Calculated properties

When GdMoO<sub>4</sub>Cl (space group C2/m, monoclinic) is calculated with DFT-PBE, the mean atomic volume is 18.3 A^3/atom.